DFT results

Within G0W0 from r2SCAN (with r2SCAN's spin-orbit coupling added), BaSiN2 [#64] is found to have a calculated excess of the least direct gap over the band gap by G0W0 with spin-orbit coupling of 0.14 eV. Zn2SiTe4 [I-4] was studied in G0W0 from r2SCAN (with r2SCAN's spin-orbit coupling added), where its calculated excess of the least direct gap over the band gap by G0W0 with spin-orbit coupling equals 0.15 eV. AgAlTe2 [#122] was studied in G0W0 from r2SCAN (with r2SCAN's spin-orbit coupling added), where its calculated excess of the least direct gap over the band gap by G0W0 with spin-orbit coupling equals 0.00 eV. Mg2Ge2As3P [#5] was studied in G0W0 from r2SCAN (with r2SCAN's spin-orbit coupling added), where its calculated excess of the least direct gap over the band gap by G0W0 with spin-orbit coupling equals 0.00 eV. Within G0W0 from r2SCAN (with r2SCAN's spin-orbit coupling added), thortveitite-type In2Si2O7 is found to have a calculated excess of the least direct gap over the band gap by G0W0 with spin-orbit coupling of 0.07 eV. Within G0W0 from r2SCAN, Al2Si2O7 [#15] is found to have a calculated excess of the least direct gap over the band gap by G0W0 with spin-orbit coupling of 0.00 eV. AgHg2GaS4 [#31] was studied in G0W0 from r2SCAN (with r2SCAN's spin-orbit coupling added), where its calculated excess of the least direct gap over the band gap by G0W0 with spin-orbit coupling equals 0.00 eV. chalcopyrite AgGaS2 was studied in G0W0 from r2SCAN (with r2SCAN's spin-orbit coupling added), where its calculated excess of the least direct gap over the band gap by G0W0 with spin-orbit coupling equals 0.00 eV. Within G0W0 from r2SCAN (with r2SCAN's spin-orbit coupling added), CaZnO2 [#62] is found to have a calculated excess of the least direct gap over the band gap by G0W0 with spin-orbit coupling of 0.07 eV. Ag2Ga2TeSe3 [#5] was studied in G0W0 from r2SCAN (with r2SCAN's spin-orbit coupling added), where its calculated excess of the least direct gap over the band gap by G0W0 with spin-orbit coupling equals 0.00 eV. Within G0W0 from r2SCAN (with r2SCAN's spin-orbit coupling added), Al2SbAs [I-42d] is found to have a calculated excess of the least direct gap over the band gap by G0W0 with spin-orbit coupling of 0.00 eV. Ag2InGaSe4 [#82] was studied in G0W0 from r2SCAN (with r2SCAN's spin-orbit coupling added), where its calculated excess of the least direct gap over the band gap by G0W0 with spin-orbit coupling equals 0.00 eV. La4Ti3O12 [#148] was studied in G0W0 from r2SCAN (with r2SCAN's spin-orbit coupling added), where its calculated excess of the least direct gap over the band gap by G0W0 with spin-orbit coupling equals 0.00 eV. Within G0W0 from r2SCAN (with r2SCAN's spin-orbit coupling added), Cd2ZnTe2Se [#36] is found to have a calculated excess of the least direct gap over the band gap by G0W0 with spin-orbit coupling of 0.00 eV. Within G0W0 from r2SCAN (with r2SCAN's spin-orbit coupling added), LaCO [C2/m] is found to have a calculated excess of the least direct gap over the band gap by G0W0 with spin-orbit coupling of 0.00 eV. Within G0W0 from r2SCAN (with r2SCAN's spin-orbit coupling added), Ba3W2O9 [R-3c] is found to have a calculated excess of the least direct gap over the band gap by G0W0 with spin-orbit coupling of 0.04 eV. Cd2ZnS3 [#44] was studied in G0W0 from r2SCAN (with r2SCAN's spin-orbit coupling added), where its calculated excess of the least direct gap over the band gap by G0W0 with spin-orbit coupling equals 0.00 eV. ScSbS3 [#11] was studied in G0W0 from r2SCAN (with r2SCAN's spin-orbit coupling added), where its calculated excess of the least direct gap over the band gap by G0W0 with spin-orbit coupling equals 0.38 eV. Within G0W0 from r2SCAN (with r2SCAN's spin-orbit coupling added), CdInPS [#160] is found to have a calculated excess of the least direct gap over the band gap by G0W0 with spin-orbit coupling of 0.00 eV. Within G0W0 from r2SCAN (with r2SCAN's spin-orbit coupling added), tetragonal scheelite BiVO4 [#88] is found to have a calculated excess of the least direct gap over the band gap by G0W0 with spin-orbit coupling of 0.07 eV. Within G0W0 from r2SCAN (with r2SCAN's spin-orbit coupling added), MgHg2Se3 [#44] is found to have a calculated excess of the least direct gap over the band gap by G0W0 with spin-orbit coupling of 0.00 eV. wolframite-type MgWO4 [#13] was studied in G0W0 from r2SCAN (with r2SCAN's spin-orbit coupling added), where its calculated excess of the least direct gap over the band gap by G0W0 with spin-orbit coupling equals 0.03 eV. Within G0W0 from r2SCAN (with r2SCAN's spin-orbit coupling added), BiS2 [#12] is found to have a calculated excess of the least direct gap over the band gap by G0W0 with spin-orbit coupling of 0.07 eV. Within G0W0 from r2SCAN (with r2SCAN's spin-orbit coupling added), Tl3GeTe3 [P-1] is found to have a calculated excess of the least direct gap over the band gap by G0W0 with spin-orbit coupling of 0.04 eV. Within G0W0 from r2SCAN (with r2SCAN's spin-orbit coupling added), HfSnO4 [#65] is found to have a calculated excess of the least direct gap over the band gap by G0W0 with spin-orbit coupling of 0.00 eV. Within G0W0 from r2SCAN (with r2SCAN's spin-orbit coupling added), chalcopyrite MgGeAs2 is found to have a calculated excess of the least direct gap over the band gap by G0W0 with spin-orbit coupling of 0.00 eV. pyrochlore Y2Hf2O7 [Fd-3m] was studied in G0W0 from r2SCAN (with r2SCAN's spin-orbit coupling added), where its calculated excess of the least direct gap over the band gap by G0W0 with spin-orbit coupling equals 0.00 eV. SrCaLaBiO6 [Pc] was studied in G0W0 from r2SCAN (with r2SCAN's spin-orbit coupling added), where its calculated excess of the least direct gap over the band gap by G0W0 with spin-orbit coupling equals 0.20 eV. Within G0W0 from r2SCAN (with r2SCAN's spin-orbit coupling added), Lu2WO6 [#13] is found to have a calculated excess of the least direct gap over the band gap by G0W0 with spin-orbit coupling of 0.00 eV.